| formula | symmetry | functional | calculated band gap E_g [eV] |
|---|---|---|---|
| hafnium tungstate | C2/m, No. 12 | HSE06+D3(BJ) | 5.10 |